Computed values

tetragonal strontium lead tin oxide SrPbSn₂O₆ (I4̄2m) | GGA-PBE (remark: without LO-TO splitting) | top optical phonon 697 cm⁻¹
trigonal hafnium molybdenum nitride HfMo₂N₃ (P3̄m1) | MACE-MPA-0 (machine-learned potential) (remark: without LO-TO splitting) | top optical phonon 548 cm⁻¹